| Crystal | Space group | System | experiment | Theory | Remark | Result |
|---|---|---|---|---|---|---|
| trigonal C2TiW | P3m1 | in the unit cell of WSiC2 | - | GGA-PBE | - | density of states within about 0.2 eV of the Fermi level 0.636 states/eV per atom; mean Fermi velocity 3.327 10⁵ m/s |
| cubic SeSr | Fm-3m | in the unit cell of CaSe | unstrained SeSr (NaCl type, Fm-3m): band gap = 3.81 eV (single crystal, 2 K, indirect, X conduction band to Γ valence band) | GGA-PBE | - | calculated band gap 2.04 eV |
| tetragonal ordered In0.5Al0.5N | P4/mmm | - | - | SCAN | - | volume 10.7 Å³ per atom |
| Ag2AuAl | P3m1 | at 2.5 GPa | - | BLYP | doubtful | mean Fermi velocity 10.01 10⁵ m/s |
| trigonal GaIn2N3 | P-3m1 | +1.5% equibiaxial strain in (10-10) | - | LDA | - | calculated band gap 0.35 eV |
| tetragonal AlO6Pb2Ta | P4/mmm | - | - | GGA-PBEsol | - | hole mass (harmonic mean over directions) 0.459 m_e; shear modulus (Hill average) 110.0 GPa; Young's modulus (Hill average) 276.7 GPa; elastic constant C11 362.6 GPa; elastic constant C12 111.5 GPa |
| tetragonal Co8MoNb3 | P-4m2 | - | - | GGA-PBE | - | lattice constant a 4.743 Å; lattice constant c 6.706 Å; density 9.313 g/cm³; mean distance to the nearest neighbour 2.487 Å; shortest distance from Nb to its first shell of neighbours 2.704 Å; longest distance from Nb to its first shell of neighbours 2.954 Å |
| orthorhombic EuGe3Pt3Y2 | Imm2 | - | - | PBE+U | - | energy of formation -1.03 eV per atom |
| monoclinic FeO4 | C2/c | - | - | HSE | - | calculated smallest direct gap 1.654 eV |
| trigonal CuHgO2 | P3m1 | - | - | SevenNet-l3i5 (machine-learned potential) | doubtful: it relaxed to a cell whose proportions differ from the given one's by over 8% | volume 14.6 Å³ per atom |
| cubic Ba2O6SnZr | Fm-3m | - | - | GGA-PBEsol | - | density 6.742 g/cm³; mean distance to the nearest neighbour 2.244 Å; lattice constant a 8.301 Å; mean distance from the Ba site to its 12 nearest neighbours 2.935 Å |
| monoclinic La2MgO6Ti | P21/c | ε = +1.6% along [100], all other strain components zero | - | GGA-PBEsol | - | energy relative to the unstrained cell 2.515 meV/atom; uniaxial stress, positive in tension 4.581 GPa |
| rhombohedral BiSb3SeTe5 | R3m | +1.5% [1-100] uniaxial strain | - | PET-MAD-S 1.6+D3(BJ) (machine-learned potential) | - | volume 32.4 Å³ per atom |
| AuAg9InSn | P4mm | -2% uniaxial strain along [001] | - | r²SCAN | - | mean transverse strain 0.822 % |
| tetragonal AlLaS3 | I-4m2 | in the unit cell of LaAlSe3 | - | PET-OMat-S+D3(BJ) (machine-learned potential) | - | shear modulus (Hill average) 23.40 GPa; Young's modulus (Hill average) 57.54 GPa; elastic constant C11 88.78 GPa; elastic constant C12 22.60 GPa; elastic constant C13 7.43 GPa; elastic constant C33 71.42 GPa |
| cubic Mn2O7Y2 | Fd-3m | NM calculation | - | GGA-PBEsol | - | calculated band gap 0.00 eV |
| rhombohedral Co2RhRu | R-3m | - | - | GGA-PBEsol | - | energy of formation 0.14 eV per atom |
| monoclinic ordered MgGe0.5Si0.5N2 | P21 | +0.5% equibiaxial strain in (010) | - | GGA-PBEsol | - | longest distance from Si to its first shell of neighbours 1.772 Å; strain normal to the (010) plane -0.323 % |
| cubic Ca2O6PbTi | Fm-3m | - | - | PBE+U | - | calculated band gap 1.87 eV |
| monoclinic Hf4N7Ti3 | C2/m | -1% [010] uniaxial strain | - | r²SCAN | - | volume 10.7 Å³ per atom |
| monoclinic MnMoSi2 | P21 | - | - | MACE-MPA-0 (machine-learned potential) | - | lowest optical phonon at the zone centre (negative if imaginary) 131.6 cm⁻¹ |
| trigonal ordered Mg0.25Cd0.25Zn0.5O | P3m1 | -0.5% equibiaxial strain in (0001) | - | GGA-PBE | - | strain normal to the (0001) plane 0.424 % |
| tetragonal CrO6Os | P4/mbm | -0.5% equibiaxial strain in (001) | - | PET-OMat-S (machine-learned potential) | - | volume 12.7 Å³ per atom |
| rhombohedral ordered SnS0.5Se0.5 | R-3m | - | - | LAK | doubtful: it includes the strain energy of another functional's geometry | energy of formation -0.28 eV per atom |